[PBEsol] 15R-zinc sulfide: calculated band gap E_g = 2.11 eV; vs measured: ZnS (cubic, F-43m): band gap 3.68 eV (298 K)
[PET-OMat-S (machine-learned potential)] rhombohedral B6N5Sb (R32) (remark: doubtful: it includes the strain energy of another functional's geometry): ΔH_f = -0.31 eV/atom
[PBEsol] VPtSi (F-43m), on the lattice of VNiSi: K_0 = 382 GPa
[PBE] tetragonal YScN2 (P4/mmm), -0.8% uniaxial strain along [110] (remark: without LO-TO splitting): highest optical phonon frequency at Γ = 513 cm-1